Simulation summary

Formula, Space group, Method, per-atom electron population of the occupied Ni(3d) states, Occupied Ni 3d band centre relative to EF [eV]
La3Co7Ni2, R-3m, r2SCAN, 8.9, -1.67